Simulation summary

## Al₃Hf₂ in Fdd2
GGA-PBEsol results
E_f: -0.43 eV/atom

## HfRh₂Ti in P4/mmm, (102) surface plane
r²SCAN results
WF: 4.16 eV

## Ta5Ga2Sn in Fmmm, (001) surface
RPBE results
E_ads of CO (RPBE): -2.79 eV

## Nb₃Sb₂Te₅ in I4̄3m
r2SCAN+rVV10 results
formation energy of the most stable exchange antisite pair: -0.04 eV

## SrNdCrO4 in I4mm
HSE results
remark: 4f moments left out
magnetization M: 0.00 μB per atom

## coesite (silica) in C2/c
GW (G0W0@r2SCAN) results
calculated energy gap: 9.54 eV
expt.: SiO2 (phase not stated): band gap 9.0 eV (300 K)

## O₅₆TiV₁₆Zr₇ in R3̄
PBE0 results
calculated band gap with SOC: 4.73 eV
crystal density: 2.88 g/cm^3
ΔE vs. competing phases: 1 meV/atom

## Ir₃Ni₃Ti₂ in P4mm
r2SCAN+rVV10 results
volume: 12.9 Å^3/atom

## tungsten pentoxide in P2/m
r²SCAN results
magnetization M: 0.00 μB per atom

## Ge₂HfO₆ in C2/c, Liᵢ defect
the study of a defect (r2SCAN, against HSE06's band edges) results
mid-gap defect formation energy in the most favourable chemical-potential limit: -0.82 eV
interstitial formation energy at mid-gap (elemental reference): -3.13 eV

## Al₆HfLi in Fm3̄m, (331) surface plane
r²SCAN results
surface energy γ: 1.21 J m⁻²

## ScZrC2 in R-3m
r²SCAN results
bulk elastic modulus: 190 GPa